{"formula": "CuMn2O5", "sg": "P-1", "xc": "r2SCAN+U", "enthalpy of formation [eV atom⁻¹]": -1.56}
{"formula": "Lu2Fe15Al2", "sg": "R-3m", "xc": "PBE", "maximum local magnetic moment [Bohr magnetons]": 2.13, "magnetisation μ0M [T]": 1.28, "abs(P(EF)) [%]": 24, "E(lowest non-FM order) − E(FM) [meV per magnetic atom]": 46}